compound; case; functional; remark; result
Si-substituted InGaZnO4 (R3m, 11.1% of the Zn sublattice, 1.4×10²¹ cm⁻³); crystal with Ga and Zn in separate layers, periodic array of neutral dopants, at the undoped r2SCAN lattice, no spin-orbit coupling; HSE06 on r2SCAN geometries; not checked against measurements; "number of free electrons per dopant atom 2; calculated band gap of the pristine host 2.995 eV"
InAs:Sn (F-43m, N_Sn = 5.6×10²⁰ cm⁻³, 3.12% of In sites); periodic array of neutral dopants, at the undoped r2SCAN+rVV10 lattice, no spin-orbit coupling; HSE06 on r2SCAN geometries; not checked against measurements; "number of free electrons per dopant atom 1; calculated band gap of the pristine host 0.381 eV"
GaN in the P63mc structure containing 9.2×10²⁰ tellurium impurities per cubic centimeter on 2.08% of the nitrogen lattice positions; periodic array of neutral dopants, at the undoped r2SCAN lattice, no spin-orbit coupling; DFT (r2SCAN); not checked against measurements; number of free electrons per dopant atom 1
crystalline InAs (F-43m) containing 6.25 Se_As impurities per hundred As sites (1.1×10²¹ cm⁻³); periodic array of neutral dopants, at the undoped r2SCAN+rVV10 lattice, no spin-orbit coupling; TASK on r2SCAN geometries; not checked against measurements; number of free electrons per dopant atom 1
Zn-site-doped ZnO (P63mc, [In]/([In]+[Zn]) = 6.25%, N_In = 2.6×10²¹ cm⁻³); periodic array of neutral dopants, at the undoped r2SCAN lattice, no spin-orbit coupling; DFT (r2SCAN); not checked against measurements; number of free electrons per dopant atom 1
beta-Ga2O3 (C2/m) containing 1.6×10²¹ zirconium atoms per cubic centimeter in place of 4.17% of its gallium atoms; periodic array of neutral dopants, site beside 6 O, at the undoped r2SCAN lattice, site symmetry m, no spin-orbit coupling; HSE06 on r2SCAN geometries; not checked against measurements; "number of free electrons per dopant atom 1; calculated band gap of the pristine host 4.149 eV"
W-substituted InGaZnO4 (R3m, 11.1% of the Zn sublattice, 1.4×10²¹ cm⁻³); crystal with Ga and Zn in separate layers, periodic array of neutral dopants, at the undoped r2SCAN lattice, site symmetry m, no spin-orbit coupling; LAK on r2SCAN geometries; "not checked against measurements; one dopant per cell can't show mixed charge states"; number of free electrons per dopant atom 2
InAs (F-43m) with Si on 6.25% of the In sites (1.1×10²¹ cm⁻³); periodic array of neutral dopants, at the undoped r2SCAN+rVV10 lattice, no spin-orbit coupling; DFT (r2SCAN); not checked against measurements; number of free electrons per dopant atom 1